Computed values

* Fe2Ir3Zn in P4/mmm, (101) surface, 10.4 Å film: PBEsol density of states within about 0.2 eV of the Fermi energy 1.025 states/eV per atom, spin polarization P close to the Fermi level -1.69 %, maximum local spin moment 2.815 μB
* monoclinic Sn$_2$Ge$_5$Si in Cm: PBEsol (remark: doubtful: it relaxed to a cell whose proportions differ from the given one's by over 8%) density of states within about 0.4 eV of the Fermi energy 0.075 states/eV per atom
* cubic NaCdAs in F-43m, (110) surface plane, slab thickness = 9.2 Å: SCAN+rVV10 valence band maximum below the vacuum level 3.7 eV
* orthorhombic BeZnS$_2$ in Pmn2$_1$, (010) surface plane, slab thickness = 7.2 Å: PET-OMat-S (machine-learned potential) surface formation energy 0.5 J/m²
* triclinic Co$_3$RhAs$_4$P$_4$ in P1: r2SCAN hole effective mass (harmonic mean over directions) 0.319 m₀, median photon energy hν for optical transitions 2.967 eV, energy of mixing ΔE$_{mix}$ (reference states: RhAsP and CoAsP, both in space group P21/c) 16.15 meV per atom
* tetragonal YNiCuSi$_2$ in I-4m2, (100) surface plane, slab thickness = 5.9 Å: r2SCAN surface formation energy 1.9 J/m²
* Cd6S2Se3Te in P31m, (10-10) surface, 6.4 Å film: HSE06 valence band maximum below the vacuum level 6.3 eV
* tetragonal KInTe$_2$ in I4/mcm, neutral vacancy on the K sublattice, 32-atom supercell: PBEsol (remark: doubtful) total spin moment m$_s$ of the cell 0.981 μB
* tetragonal MgLa$_2$Sn$_9$ in P4/mmm, neutral vacancy on the Sn sublattice (site 1 of 4), 24-atom supercell: HSE06 (remark: doubtful) density of states within about 0.4 eV of the Fermi energy 0.484 states/eV per atom
* monoclinic CaIn$_3$Bi$_2$ in C2/c, (001) surface plane, slab thickness = 8.9 Å: PBEsol mean distance to the closest neighbouring atom 3.066 angstrom, separation of the film's two opposite outermost atomic planes 7.182 angstrom, shortest interatomic distance 2.862 angstrom
* tetragonal SrYSb in I4/mmm, (001) surface plane, slab thickness = 8.6 Å: PBEsol density of states within about 0.2 eV of the Fermi energy 1.190 states/eV per atom
* trigonal Nb$_3$MoAl$_2$C$_2$ in P3m1, Nb-site vanadium (site 1 of 3), 1 out of 12: HSE06 energy of substitution 0.3 eV